Simulation summary

phosphosilicate glass with one P to eight Si (modelled as Si32P4O74), reaction P-O + HBr → P-Br + H-O of one molecule with one P-O bond, at one 1.58 Å bond picked for a low transition state and for a low product, with the attacked P bonded to 4 O, and the leaving O to 1 P and 1 Si at an angle of 143° to the bond, in the product / r²SCAN+rVV10 (remark: the glass is a bond-switching model) / net charge on the attacked P by Bader partitioning 3.33 e / Bader charge q(O) of the leaving atom -1.48 e / Bader charge of the molecule-derived Br -0.38 e / partial charge (Bader) on the transferred H 0.68 e